Calculated properties

Formula	Symmetry	Theory	Remark	Formation energy referenced to the P4/mmm phases of FeSi₂ and FeSn₂ [meV/atom]
FeSnSi	I4/mmm, #139	LAK	doubtful: it includes the strain energy of another functional's geometry	126.2